formula & space group & method & cell volume per atom [Å3/atom] \\
\hline
Zn₂SrSiAs & I4mm, tetragonal & optB88-vdW & 20.8 \\